DFT results

Compound	Theory	InP–GaP mixing energy (F-43m endmembers as reference) [meV atom⁻¹]
luzonite-type InGa3P4	SCAN	24.95